First-principles data

Crystal & Symmetry & Theory & Result \\
\hline
Ir2O3 & R-3c & r2SCAN+D3(BJ)-ATM & calculated lowest direct bandgap 1.477 eV \\
Sr2Zn3 & Immm & DFT (r2SCAN) & ρ 4.678 g/cm^3; mean NN distance 2.882 Å; cell length a 4.453 Å; cell parameter along the b axis 5.926 Å; lattice parameter c 9.990 Å; average of the 15 shortest interatomic distances from the Sr site 3.617 Å \\